We ran r2SCAN on TiMnRhSn in No. 216 (at the lattice parameters of TiMnCoSn) (remark: without LO-TO splitting) and found that its highest phonon wavenumber at q = 0 (without LO–TO splitting) is 286 cm^-1.

When AuIn5 in No. 123 is calculated with r2SCAN (remark: without LO-TO splitting), the highest phonon wavenumber at q = 0 (without LO–TO splitting) is 105 cm^-1.

We ran PBEsol on BeCuP in No. 166 (remark: without LO-TO splitting) and found that its highest phonon wavenumber at q = 0 (without LO–TO splitting) is 466 cm^-1.

We ran PBEsol on Ca2ZnNi2 in No. 71 ((100)-plane biaxial strain: -0.8%) (remark: without LO-TO splitting) and found that its highest phonon wavenumber at q = 0 (without LO–TO splitting) is 220 cm^-1.